Formula, Space group, Case, Method, Remark, Magnetic moment per atom [Bohr magnetons per atom]
trigonal IrCo(10-10) surface, "P-3m1, no. 164", 6.9 Å thick, DFT (PBEsol), -, 0.9
BaSrRu2Ir2O12, C2, -, r2SCAN meta-GGA, doubtful, 0.1
tetragonal CaMnFeSi2(100) surface, "I-4m2, no. 119", 5.8 Å thick, r2SCAN meta-GGA, -, 1.0
trigonal SrFeO6I(11-20) surface, "P312, no. 149", 10.4 Å thick, r2SCAN+rVV10, not the ground state, 0.4